Calculated properties

Formula & Theory & S-O distance (centre to ligand) [Å] & Intrinsic atomic orbital charge on the central S [e] & Bader charge on the central S [e] \\
\hline
gaseous S(OiPr)2 & PBE0-D3(BJ) & 1.626 & 0.61 & 1.14 \\